Calculations on La on the Y site in Ba2YB2O6Cl (P21/m) (1 in every 4 substituted) with r2SCAN yield a ΔE_sub of 0.66 eV.
Calculations on N on the O site (site 3 of 3) in MgLa2HfO6 (P21/c) (doped with 4.17% nitrogen) with HSE06 yield a calculated maximum gap around the Fermi energy of 3.063 eV, a calculated HOMO-LUMO energy gap ΔEHL of 2.316 eV, a total spin moment per cell of 1 Bohr magnetons and a maximum site-projected spin moment of 0.703 Bohr magnetons.
With PBEsol, we obtain for a neutral Se vacancy (site 3 of 6) in HgZn5Se6 (P1) (24-atom cell, from the pure elements) a ΔEf of 1.69 eV.
Calculations on Pt substituting for Ni in NbIrNiZn (I-4m2) (1 in 8) with HSE06 (remark: doubtful: the average over energy may be far from the value at the Fermi level itself, and can even change the other way) yield a density of states within about 0.4 eV of the Fermi energy of 0.271 states/eV per atom.